Au2TiZn2 (Cmcm) by BEEF-vdW -> mean atomic volume 16.7 Å3/atom